First-principles data

| Formula | Space group | Functional | Alloy formation enthalpy from the Pbam parent compounds Ta<sub>2</sub>O<sub>5</sub> and Nb<sub>2</sub>O<sub>5</sub> [meV per atom] |
|---|---|---|---|
| monoclinic ordered Ta<sub>0.5</sub>Nb<sub>1.5</sub>O<sub>5</sub> | No. 6 | PBE | 0.758 |